Calculated properties

AuInSn intermetallic in Pmn2_1 by HSE -> near-Fermi-level density of states (DOS, window half-width ≈ 0.4 eV) 0.304 states/eV per atom
SrCoO6I in P312 by LDA+U -> calculated lowest direct bandgap 2.685 eV